Calculated properties

| crystal | symmetry | method | result |
|---|---|---|---|
| BiCa₃P | Pnma, orthorhombic | r²SCAN+rVV10 | mh* along b 0.41 mₑ; hole effective mass along the a axis 0.67 mₑ; c-axis hole effective mass 1.3 mₑ |
| TlMnSe₂O₈ | C2/m, monoclinic | r2SCAN | mh* along b 3.5 mₑ |